Computed values

At the HSE06 hybrid DFT level, an In atom (bonded to 3 O at 2.03 to 2.18 Å and 1 In at 2.75 Å; 2.9 Å from the defect's centre; 1.1 Å into the amorphous InGaZnO4 from the interface) at an O vacancy with added H (charge +1; 1.3 Å into the amorphous SiO2 from the interface) in a stack of all-amorphous SiO₂-on-InGaZnO₄ stack (remark: one small model of the interface; includes a wider rearrangement of the stack; atoms move off their sites; the passivant doesn't stay bonded at the defect; a lower structure may be missing) shows a ground-state intrinsic atomic orbital (IAO) charge on the indium atom of 0.80 e.